We ran harmonic transition-state theory on rev-vdW-DF2 on the reaction cyclo[CCCH2CH2CHCHCH2CH2]* → cyclo[CCCH2CH2CHCHCH2CH]* + H* on Ru(0001) (remark: this method missed its lab check on barriers) and found that its log10 of the forward rate constant in s⁻¹ at 200 °C is 11.2, its log10 of the forward rate constant in s⁻¹ at 300 °C is 11.5, its log10 of the forward rate constant in s⁻¹ at 400 °C is 11.8 and its log10 of the reverse reaction rate per site in s⁻¹ at unit coverages and 300 °C is 7.5.
We ran harmonic transition-state theory on RPBE//rev-vdW-DF2 on the reaction Mo(CO)6* + O* → Mo(CO)5* + CO2* on Mo(110) precovered with 9.1 O per nm² (1.75 nm² cell) (remark: the barrier may be too high, as the path starts above the reactants' lowest state; the saddle has no imaginary mode on a rigid slab; may be too fast, as any rise to the separated fragments isn't counted) and found that its log₁₀(k_1/s⁻¹), forward step, per site with θ = 1 for each adsorbed reactant, T = 200 °C is -17.0, its log₁₀(k_1/s⁻¹), forward step, per site with θ = 1 for each adsorbed reactant, T = 300 °C is -11.9 and its log₁₀(k_1/s⁻¹), forward step, per site with θ = 1 for each adsorbed reactant, T = 400 °C is -8.4.